Calculated properties

aqueous-phase Si–Cl bond cleavage by H2O in a Si(SiH<sub>3</sub>)<sub>3</sub>–Cl cluster representing silicon after halogen etching, 1 extra explicit H2O, pure water, direct path, no adduct / ωB97M-V/SMD//B3LYP-D4 (remark: this method missed its lab check; no saddle was found, so a constrained structure stands in for it) / TS ΔE<sub>el</sub> vs. isolated reactants (Si-O forming, Si-Cl breaking, H transfer): 40.2 kJ mol⁻¹